| formula | symmetry | functional | remark | result |
|---|---|---|---|---|
| orthorhombic SnGe₂O₆ | C222, No. 21 | rigid-ion Morse (force field) | - | volume 19.2 Å³/atom |
| tetragonal CaPbHfTiO₆ | P-42₁m, No. 113 | SCAN | doubtful | electron effective mass 0.82 m_e |